Computed values

With DFT-PBE, we obtain for Au in Fm-3m an electronic density of states near the Fermi level (within about 0.2 eV) of 0.292 states/eV per atom, an average band velocity magnitude at E_F of 13.25 10⁵ m/s, a G_Hill of 18.43 GPa, a Young's modulus (Voigt–Reuss–Hill average) of 52.99 GPa, a C11 of 155.0 GPa and a C12 of 133.4 GPa. When it is measured, the shear modulus is 29 GPa, the Young's modulus is 78 GPa (isotropic), the C11 is 186 GPa (single crystal, 298 K, adiabatic) and the C12 is 157 GPa (fcc, single crystal, 298 K).

Calculations on tetragonal Al1 Bi2 O6 Ti1 in P4/mmm, tetragonal (at 6 GPa) with DFT-r2SCAN yield an electronic density of states near the Fermi level (within about 0.2 eV) of 0.283 states/eV per atom.

Calculations on rhombohedral ordered Si0.5Ge0.25Sn0.25 in R3m, rhombohedral with DFT (LDA) yield an electronic density of states near the Fermi level (within about 0.2 eV) of 0.071 states/eV per atom.

With DFT-PBEsol, we obtain for TiCrCSi in R3m an electronic density of states near the Fermi level (within about 0.2 eV) of 0.963 states/eV per atom and an average band velocity magnitude at E_F of 2.353 10⁵ m/s.

With DFT-r2SCAN, we obtain for tetragonal Co2 Nb1 Rh1 in P4/mmm, tetragonal an electronic density of states near the Fermi level (within about 0.2 eV) of 0.693 states/eV per atom and an average band velocity magnitude at E_F of 3.533 10⁵ m/s.

With DFT-r2SCAN, we obtain for HfTa2O6 in P-3m1 (on the lattice of HfZr2O6) an electronic density of states near the Fermi level (within about 0.2 eV) of 0.412 states/eV per atom.

With DFT (LDA), we obtain for delta-TiN an electronic density of states near the Fermi level (within about 0.2 eV) of 0.393 states/eV per atom and an average band velocity magnitude at E_F of 7.434 10⁵ m/s.

With LAK, we obtain for trigonal ordered Sn0.625Si0.375 in P3m1, trigonal (-1.5% biaxial strain in the (0001) plane) an electronic density of states near the Fermi level (within about 0.2 eV) of 0.130 states/eV per atom.